Calculations on La on Zr's site in ZrSiO4 (I41/amd) with r²SCAN yield a Q_Bader(La), q = -1 of 2.22 e.
With r²SCAN+rVV10, we obtain for a top La atom (originally bonded to 8 Cl) carrying 2 acnac (the surface has 2 Cl fewer; acnac = 4-iminopent-2-en-2-olate) on (101̄0) surface of LaCl₃ (cell area 1.96 nm²) a La Bader charge of 2.19 e, a Σq_Bader over the ligands of -1.35 e, a Δz(La), outward positive of 0.08 angstrom, a shortest La–surface bond length of 2.91 angstrom and a remaining back-bond count of the La atom to the surface of 6.